Task: estimate the DFT-r2SCAN result for Na<sub>3</sub>AlV<sub>2</sub>O<sub>8</sub> (space group P-3m1, no. 164).
Answer: average electron effective mass 7.10 m_0